| crystal | symmetry | functional | 2p-projected electron count per C site in the occupied bands | band center ε_2p − E_VBM of occupied C states [eV] | 1s-projected electron count per H site in the occupied bands | band center ε_1s − E_VBM of occupied H states [eV] | 2p-projected electron count per O site in the occupied bands | band center ε_2p − E_VBM of occupied O states [eV] |
|---|---|---|---|---|---|---|---|---|
| C14H10O5 | P-1 | r²SCAN+rVV10 | 2.6 | -5.58 | 0.6 | -6.40 | 4.4 | -5.07 |